{"formula": "AgSbTe2", "sg": "P4/mmm, no. 123", "xc": "r2SCAN, intrinsic part, bands filled at 300 K", "σSH (r2SCAN, spin ∥ spin current) [ħ/e S/cm]": 211, "spin Hall conductivity (r2SCAN) [ħ/e S/cm]": 311}
{"formula": "InAsS4", "sg": "P2/m, no. 10", "xc": "r2SCAN+rVV10", "bulk modulus B [GPa]": 38}
{"formula": "Ca3N", "sg": "P6_3/mcm, no. 193", "xc": "r2SCAN+rVV10, for the best-conducting or the mean polarisation", "lowest plasmon energy (best-conducting or mean polarization) [eV]": 2.12}
{"formula": "MnTeO3", "sg": "Pnma, no. 62", "xc": "Boltzmann equation in r2SCAN+U", "remark": "without scattering by spins", "ratio of κph along the most conductive direction to that along the least conductive (300 K, Boltzmann equation, r²SCAN+U)": 1.36, "minimum over directions of the lattice thermal conductivity κl at 300 K from Boltzmann transport using r2SCAN with a Hubbard U correction [W m-1 K-1]": 2.04, "κl,avg (300 K, phonon BTE, r2SCAN+U) [W m-1 K-1]": 2.36, "average lattice thermal conductivity at 300 K for a grain size of 20 nm (r2SCAN+U) [W m-1 K-1]": 1.57}
{"formula": "ZrMo2Al4", "sg": "I4/mmm, no. 139", "xc": "r2SCAN with spin-orbit coupling", "E_inv (r2SCAN, negative for inverted bands) [eV]": -0.03}
{"formula": "Co4Zn", "sg": "I4/m, no. 87", "case": "(110) slab", "xc": "r²SCAN", "workfunction [eV]": 4.40}
{"formula": "AgVS2", "sg": "P6_3/mmc, no. 194", "case": "(0001) slab", "xc": "r²SCAN", "workfunction [eV]": 4.45}
{"formula": "Mg4HgS5", "sg": "R3m, no. 160", "xc": "HSE", "theoretical min. direct gap [eV]": 2.32}
{"formula": "KPt2", "sg": "Fd-3m, no. 227", "case": "(111) slab", "xc": "r²SCAN", "surface energy σ [J m-2]": 0.90}
{"formula": "gamma-CuTi-type TiAg", "xc": "r²SCAN", "phonon-limited resistivity at 300 K along the most conductive direction (r2SCAN, with any spin-orbit correction) [uOhm cm]": 8.90}
{"formula": "Zr2NiGa3", "sg": "Cm, no. 8", "xc": "G0W0@r2SCAN", "G0W0 quasiparticle lifetime of electrons 2 eV above the Fermi level [fs]": 6.4, "G₀W₀ IMFP for 2 eV electrons [nm]": 2.0, "G₀W₀ IMFP for 5 eV electrons [nm]": 0.6, "G0W0 hole lifetime at 2 eV [fs]": 4.1, "G0W0 hole inelastic mean free path at 2 eV [nm]": 0.5}
{"formula": "LiNbO3-type MnTiO3", "xc": "r2SCAN+U", "ΔHf [eV atom⁻¹]": -2.80, "expt.": "MnTiO3 (R-3): formation enthalpy = -1354 kJ/mol, or -2.8077 eV/atom (298 K)"}
{"formula": "A15 V3Ge", "xc": "r²SCAN", "rms electron velocity at the Fermi level [10⁵ m/s]": 2.22, "Drude plasma frequency for E ∥ a [eV]": 3.52, "plasma frequency along the b axis [eV]": 3.52, "plasma frequency ωp along c [eV]": 3.52}
{"formula": "Ag3Al4", "sg": "R-3m, no. 166", "case": "wavelength: 1064, thickness: 10", "xc": "r²SCAN", "lowest of the three principal plasma energies [eV]": 5.95, "intermediate principal plasma energy normalized to the largest": 1, "R at 1064 nm [%]": 75, "−ε′/ε″ (1064 nm)": 0.84, "CIE L*": 90, "a* (redness/greenness)": 1}
{"formula": "Y4AsSe3", "sg": "I4/mmm, no. 139", "xc": "r²SCAN", "ΔHf [eV atom⁻¹]": -2.00}
{"formula": "Ge3Te4", "sg": "R-3m", "case": "(01-15) surface", "xc": "r²SCAN", "surface energy σ [J m-2]": 0.17}
{"formula": "ZrCuGeAs", "sg": "P4/nmm", "xc": "r²SCAN", "net magnetic moment μ [μB/atom]": 0.00}
{"formula": "γ-Ca2SiO4", "xc": "r²SCAN", "κ_lat,b (300 K, BTE, r2SCAN) [W m-1 K-1]": 8.12, "r2SCAN BTE lattice thermal conductivity along c at 300 K [W m-1 K-1]": 8.93, "phonon MFP at 50% of cumulative κL at 300 K from the Boltzmann transport equation with r2SCAN [nm]": 30.4, "average LTC at 300 K excluding isotope scattering, from r2SCAN Boltzmann transport calculations [W m-1 K-1]": 7.56, "relative weight of four-phonon processes in the scattering of heat-conducting phonons at 300 K (r2SCAN Boltzmann transport) [%]": 4.1, "LTC in the direction of easiest heat flow at 300 K from the phonon Boltzmann equation at the r2SCAN level [W m-1 K-1]": 8.93}
{"formula": "Ga3AlSb4", "sg": "P-43m, no. 215", "case": "(110) slab", "xc": "r2SCAN+rVV10", "surface energy σ [J m-2]": 0.71}
{"formula": "SrMnAsF", "sg": "P4/nmm", "xc": "r²SCAN", "largest atom-resolved magnetic moment [Bohr magnetons]": 3.93, "Js [T]": 0.00, "energy gain of the FM state over the most stable alternative spin configuration [meV per magnetic atom]": -479}
{"formula": "Zr3Cu2O", "sg": "P4132", "case": "(211) surface", "xc": "r2SCAN+rVV10", "surface energy σ [J m-2]": 1.91}
{"formula": "In2SnS", "sg": "I-42d", "xc": "HSE06+D3", "theoretical VBM–CBM gap [eV]": 0.42}
{"formula": "Ba8Ta7O24", "sg": "P3m1", "xc": "r²SCAN", "atomic volume [Å³/atom]": 14.4}
{"formula": "Cs2TeS2", "sg": "Cmc21", "case": "(221) surface", "xc": "r2SCAN+rVV10", "surface energy σ [J m-2]": 0.31}